## ordered Ga0.5Al0.5P0.75Sb0.25 in C2, at p = 1.5 GPa
DFT-HSE06 results
volume per atom: 22.0 Å³ per atom

## ordered BiSbSTe1.5Se0.5 in Cm
optB86b-vdW results
electron band mass: 0.14 m_e